{"formula": "In₄MgRh", "sg": "No. 140", "xc": "anisotropic Eliashberg theory in r2SCAN", "superconducting temperature by anisotropic Eliashberg theory in r2SCAN, with any correction for spin-orbit coupling [K]": 1.9}
{"formula": "B₂Mo₂Zr", "sg": "No. 127", "case": "spin-orbit: if heavy", "xc": "anisotropic Eliashberg theory in r2SCAN", "superconducting temperature by anisotropic Eliashberg theory in r2SCAN, with any correction for spin-orbit coupling [K]": 0.1}
{"formula": "Dy2BC", "sg": "C2/m", "xc": "anisotropic Eliashberg theory in r2SCAN", "superconducting temperature by anisotropic Eliashberg theory in r2SCAN, with any correction for spin-orbit coupling [K]": 0.9}
{"formula": "fluorite-type CoSi₂", "xc": "anisotropic Eliashberg theory in r2SCAN", "superconducting temperature by anisotropic Eliashberg theory in r2SCAN, with any correction for spin-orbit coupling [K]": 0.5}
{"formula": "CN₄Sc₅", "sg": "No. 87", "xc": "anisotropic Eliashberg theory in r2SCAN", "superconducting temperature by anisotropic Eliashberg theory in r2SCAN, with any correction for spin-orbit coupling [K]": 0.0}
{"formula": "Sc5Ru3", "sg": "P63/mcm", "xc": "anisotropic Eliashberg theory in r2SCAN", "superconducting temperature by anisotropic Eliashberg theory in r2SCAN, with any correction for spin-orbit coupling [K]": 2.2}
{"formula": "MgTi3N4", "sg": "Pm-3m", "case": "spin-orbit: if heavy", "xc": "anisotropic Eliashberg theory in r2SCAN", "superconducting temperature by anisotropic Eliashberg theory in r2SCAN, with any correction for spin-orbit coupling [K]": 4.7}
{"formula": "Rh₃S₈", "sg": "No. 148", "xc": "anisotropic Eliashberg theory in r2SCAN", "superconducting temperature by anisotropic Eliashberg theory in r2SCAN, with any correction for spin-orbit coupling [K]": 0.6}
{"formula": "Nb₂NiSi₂", "sg": "No. 71", "xc": "anisotropic Eliashberg theory in r2SCAN", "superconducting temperature by anisotropic Eliashberg theory in r2SCAN, with any correction for spin-orbit coupling [K]": 0.0}
{"formula": "Sc2MgZn3", "sg": "P4/mmm", "case": "spin-orbit: if heavy", "xc": "anisotropic Eliashberg theory in r2SCAN", "superconducting temperature by anisotropic Eliashberg theory in r2SCAN, with any correction for spin-orbit coupling [K]": 0.0}
{"formula": "Ni2B", "sg": "I4/mcm", "xc": "anisotropic Eliashberg theory in r2SCAN", "superconducting temperature by anisotropic Eliashberg theory in r2SCAN, with any correction for spin-orbit coupling [K]": 0.0}
{"formula": "BY", "sg": "No. 166", "xc": "anisotropic Eliashberg theory in r2SCAN", "superconducting temperature by anisotropic Eliashberg theory in r2SCAN, with any correction for spin-orbit coupling [K]": 6.0}